Compound & Space group & Case & Method & Result \\
\hline
MgAl$_{2}$SiP$_{4}$ & Cm & - & QSGW with the vertex & E$_{g}$ (QSGW with vertex corrections) 2.87 eV; lowest direct QP bandgap (QSGW incl. vertex correction) 3.07 eV \\
CdAsP & I212121 & temperature: 300 & r2SCAN & κ$_{L}$ along c at 300 K (r2SCAN-BTE) 5.54 W m-1 K-1 \\